DFT results

Formula, Symmetry, Case, Functional, Remark, Result
Ru3 Si1 Zr2, "P-3m1, #164", -, r2SCAN meta-GGA, -, mean atomic volume 15.7 A^3/atom
Cl3 I1 Pb1 Tl2, "Cm, #8", -, r2SCAN meta-GGA, doubtful: it relaxed to a cell whose proportions differ from the given one's by over 8%, electron band mass 0.59 m0
AlIn3P4, Cm, -, GGA-PBEsol, -, formation energy from the elements -0.28 eV per atom
Co1 Ni1 Si2 Zr1, "I-4m2, #119", "ε_[001] = +2%, uniaxial", LAK, -, magnetization M 0.29 μB/atom
F3 Li2 Na1 O3 W1, "R3, #146", -, GW (G0W0 from PBE), -, calculated electronic band gap 7.70 eV
ordered ZnGe0.5Si0.5As2, "I-4, #82", -, PET-OMAD-S+D3(BJ) (machine-learned potential), -, formation energy from the elements -0.10 eV per atom
In1 P2 Ti4 Zn1, "P-6m2, #187", -, MACE-MPA-0 (machine-learned potential), -, K0 103 GPa
S1 Se1 Si1, "C2/m, #12", -, r2SCAN+D3(BJ), -, lowest zone-center optical phonon frequency (negative if imaginary) 61.23 cm⁻¹
Ba2 H2 Se1, "P-3m1, #164", at a pressure of 8 GPa, r2SCAN meta-GGA, -, mean atomic volume 23.0 A^3/atom
TiMnMo, Imma, -, GGA-PBEsol, without LO-TO splitting, top zone-centre optical mode 380 cm⁻¹
ordered Cs0.5K0.5F, "R-3m, #166", lattice parameters set to RbKF2 values, HSE06 hybrid DFT, -, average nearest-neighbour interatomic distance 2.713 Å; mean bond length between the Cs site and its 6 nearest neighbours 2.889 Å
Bi3SbTe6, Cm, -, r2SCAN+D3(BJ), -, largest normal-mode wavenumber at the simulation cell's Brillouin-zone center 158.3 cm⁻¹; mixing enthalpy with respect to R3m Bi2Te3 and R3m Sb2Te3 1.272 meV per atom